Calculated properties

| compound | symmetry | theory | CIE 1976 lightness | CIELAB a* | b* | chroma C* |
|---|---|---|---|---|---|---|
| La2Ir4InSb3 | P-4m2 | r2SCAN meta-GGA | 73 | -3 | 1 | 3 |
| LaZnGeF | #129 | r2SCAN meta-GGA | 75 | -2 | 0.00 | 2 |